| compound | system | functional | remark | shortest Ga–Se interatomic distance for Ga with 5 neighbours [angstrom] | d_max(Ga–Se) for 5-coordinated Ga [angstrom] | shortest Ga–Se interatomic distance for Ga with 6 neighbours [angstrom] | d_max(Ga–Se) for 6-coordinated Ga [angstrom] |
|---|---|---|---|---|---|---|---|
| Ga2Se3 monolayer in the α-In2Se3 structural family | at -2% biaxial strain, uniform polarization reversal at fixed lattice, at the transition state | r2SCAN+rVV10 | not checked against measurements | 2.32 | 3.46 | 2.34 | 3.48 |